Computed values

the reaction CH3OH* → CH2OH* + H* on Ir(111) precovered with 2.5 Me-amd per nm², 1.61 nm² cell, Me-amd: N,N'-dimethylacetamidinate by RPBE//rev-vdW-DF2 (remark: not checked against measurements) -> ΔE of reaction with adsorbates at infinite separation 0.50 eV
reaction Ti(CH3)Cp2* → TiCp2* + CH3* on Si/Ti-terminated Ti5Si3(0001) by RPBE//rev-vdW-DF2 (remark: this method puts whole depositions too far uphill; the program warned about an electronic state; an adsorbate's ring lies on the surface, and has nearly left its metal) -> ΔE of reaction with adsorbates at infinite separation -0.85 eV
*SiCl3CH3 → *CH3 + *SiCl3 on the Si-terminated (110) facet of Mo5Si3 by RPBE//rev-vdW-DF2 (remark: not checked against measurements) -> ΔE of reaction with adsorbates at infinite separation 0.07 eV
amorphous Si3N4 with 4.3 NH2 and 4.3 NH per nm², etch step (*N)2(*NH)Si(NH2) + HF(g) + HF(g) → (*N)2SiF(NH2)···*NH2 + HF(g) (HF adding across the Si-N back bond (to *NH), with a second HF as the proton's relay), at the Si that starts bonded to N at 1.71, N at 1.71, N at 1.81 and N at 1.85 Å, 1.16 nm² cell by HSE06-D3(BJ)//r2SCAN+rVV10 (remark: not checked against measurements; its edge-sharing tetrahedra may be unusually reactive; one patch of a glass that a learned potential made; one site of one small amorphous model; other bonds change too; the surface is metastable, as it has a lower form) -> reaction energy from separated reactants to separated products -2.66 eV, energy of the adsorbed products relative to the separated reactants -3.05 eV, energy required to desorb the volatile reaction product 0.38 eV